First-principles data

| Formula | Case | Theory | Remark | Result |
|---|---|---|---|---|
| shorted FeCAP made of (001)-oriented Pca21 HfO2 and W(110) electrodes | 8 cation planes thick, bcc W strained to fit the film, abrupt single-domain model, polarization counted from cubic fluorite, with 1 O added for each outermost cation at its top interface, polarized away from the top interface | TASK on r2SCAN+rVV10 geometries | the same calculation in HSE06 missed its lab check | Φn (P pointing away from the interface) 2.72 eV; n-type Schottky barrier with polarisation pointing towards the interface 2.83 eV; hole barrier height for polarization directed away from the interface 3.13 eV; hole SBH at the interface on the head side of the polarization vector 3.01 eV |
| shorted FeCAP made of (111)-oriented Pca21 Hf0.5Zr0.5O2 and Ru(0001) electrodes | 6 cation planes thick, ordered alloy, hcp Ru strained to fit the film, abrupt single-domain model, polarization counted from cubic fluorite, with Ge in place of all the outermost cations at its top interface, polarized away from the top interface | RPBE on r2SCAN+rVV10 geometries | the same calculation in HSE06 missed its lab check | Φn (P pointing away from the interface) 2.22 eV; n-type Schottky barrier with polarisation pointing towards the interface 1.82 eV; hole barrier height for polarization directed away from the interface 1.82 eV; hole SBH at the interface on the head side of the polarization vector 2.21 eV |
| a shorted capacitor of wurtzite Al0.67Sc0.33N (0001) between Ru(0001) electrodes | 8 cation planes thick, ordered alloy with zigzag chains of the rarer cation, hcp Ru strained to fit the film, abrupt single-domain model, with 1/3 N removed for each outermost cation at its top interface, polarized away from the top interface | RPBE on r2SCAN+rVV10 geometries | the same calculation in HSE06 missed its lab check | Φn (P pointing away from the interface) 1.16 eV; n-type Schottky barrier with polarisation pointing towards the interface 1.57 eV; hole barrier height for polarization directed away from the interface 1.82 eV; hole SBH at the interface on the head side of the polarization vector 1.42 eV |
| short-circuited RuO2(100)/Hf0.5Zr0.5O2(001)/RuO2(100) capacitor with a polar Pca2_1 film and O-terminated electrodes | 8 cation planes thick, ordered alloy, rutile RuO2 strained to fit the film, abrupt single-domain model, polarization counted from cubic fluorite, with 1 O removed for each outermost cation at its top interface, polarized away from the top interface | r2SCAN+rVV10 | the same calculation in HSE06 missed its lab check; an electrode reconstructed; sensitive to spin | Φn (P pointing away from the interface) 2.23 eV; n-type Schottky barrier with polarisation pointing towards the interface 1.81 eV; hole barrier height for polarization directed away from the interface 2.37 eV; hole SBH at the interface on the head side of the polarization vector 2.78 eV |
| wurtzite-phase Al0.67Sc0.33N(0001) layer between two molybdenum (110) contacts held at the same potential | 8 cation planes thick, ordered alloy with zigzag chains of the rarer cation, bcc Mo strained to fit the film, single domain, with Y in place of all the outermost cations at its top interface, polarized toward the top interface | PBEsol with a finer k-mesh on r2SCAN+rVV10 geometries | the same calculation in HSE06 missed its lab check; an interface reacted | Φn (P pointing away from the interface) 0.80 eV; n-type Schottky barrier with polarisation pointing towards the interface 1.39 eV; hole barrier height for polarization directed away from the interface 2.08 eV; hole SBH at the interface on the head side of the polarization vector 1.49 eV |
| a shorted capacitor of wurtzite Al0.67Sc0.33N (0001) between Ti-ended TiN(111) electrodes | 8 cation planes thick, ordered alloy with zigzag chains of the rarer cation, rock-salt TiN strained to fit the film, single domain, with Si in place of all the outermost cations at its top interface, polarized toward the top interface | PBEsol on r2SCAN+rVV10 geometries | the same calculation in HSE06 missed its lab check; the electrode is strained by up to 5.6% | Φn (P pointing away from the interface) 0.49 eV; n-type Schottky barrier with polarisation pointing towards the interface 1.59 eV; hole barrier height for polarization directed away from the interface 2.34 eV; hole SBH at the interface on the head side of the polarization vector 1.24 eV |
| TaN(111)/t-Hf0.5Zr0.5O2(100)/TaN(111) capacitor (P42/nmc film, Ta-terminated electrodes) under short-circuit boundary conditions | 8 cation planes thick, ordered alloy, clamped to the polar phase's lattice, pseudocubic indices, fourfold axis in the plane along the polar phase's long axis, rock-salt TaN strained to fit the film, abrupt single-domain model | r2SCAN+rVV10 | the same calculation in HSE06 missed its lab check; some inner layers became distorted; an electrode reconstructed; rough, as the potential in the film isn't linear | ΦBn averaged over both interfaces 0.49 eV; average p-type Schottky barrier height of the two interfaces 4.22 eV |
| polar tetragonal (P4mm) PbTiO3(001) slab between the (001) faces of two short-circuited iridium electrodes | 16 cation layers, TiO2 below, PbO above, fcc Ir lattice-matched to the film, abrupt interfaces, monodomain, polarization oriented toward the top interface | TASK on r2SCAN+rVV10 geometries | the same calculation in HSE06 missed its lab check | Φn (P pointing away from the interface) 0.93 eV; n-type Schottky barrier with polarisation pointing towards the interface 1.16 eV; hole barrier height for polarization directed away from the interface 1.64 eV; hole SBH at the interface on the head side of the polarization vector 1.41 eV |
| wurtzite-phase Al0.67Sc0.33N(0001) layer between two platinum (111) contacts held at the same potential | 8 cation planes, ordered alloy with zigzag chains of the minority cation, fcc Pt strained to the film, abrupt single-domain model, first metal plane of the top electrode replaced by W, polarization pointing toward the top interface | TASK on r2SCAN+rVV10 geometries | the same calculation in HSE06 missed its lab check; an electrode reconstructed | Φn (P pointing away from the interface) 2.30 eV; n-type Schottky barrier with polarisation pointing towards the interface 1.93 eV; hole barrier height for polarization directed away from the interface 1.59 eV; hole SBH at the interface on the head side of the polarization vector 1.96 eV |
| (100) slab of the tetragonal P42/nmc polymorph of HfO2 between short-circuited Rh(110) capacitor plates | film of 8 cation layers held to the polar phase's cell, pseudocubic indexing, 4-fold axis in-plane and aligned with the polar phase's long axis, face-centred cubic Rh in-plane strained to the film, abrupt, single domain | LDA on r2SCAN+rVV10 geometries | the same calculation in HSE06 missed its lab check | ΦBn averaged over both interfaces 1.85 eV; average p-type Schottky barrier height of the two interfaces 2.64 eV |
| shorted FeCAP made of (001)-oriented Pca21 Hf0.5Zr0.5O2 and Ti(0001) electrodes | cation-ordered monodomain film of 8 cation layers, hcp Ti electrodes strained to the film lattice, sharp interfaces, P relative to cubic fluorite | TASK on r2SCAN+rVV10 geometries | the same calculation in HSE06 missed its lab check; the film became distorted at an interface | Φn (P pointing away from the interface) 1.12 eV; n-type Schottky barrier with polarisation pointing towards the interface 0.58 eV; hole barrier height for polarization directed away from the interface 4.19 eV; hole SBH at the interface on the head side of the polarization vector 4.73 eV |
| short-circuited CoSi2(111)/Zn0.67Mg0.33O(0001)/CoSi2(111) capacitor with a wurtzite film and Si-terminated electrodes | 8 cation planes thick, ordered alloy with zigzag chains of the rarer cation, fluorite-type CoSi2 strained to fit the film, single domain | PBEsol on r2SCAN+rVV10 geometries | the same calculation in HSE06 missed its lab check; an electrode reconstructed; an interface reacted; a band edge is near the Fermi level in r2SCAN+rVV10, so carriers may spill into the film | Φn (P pointing away from the interface) -0.50 eV; n-type Schottky barrier with polarisation pointing towards the interface -0.18 eV; hole barrier height for polarization directed away from the interface 2.11 eV; hole SBH at the interface on the head side of the polarization vector 1.79 eV |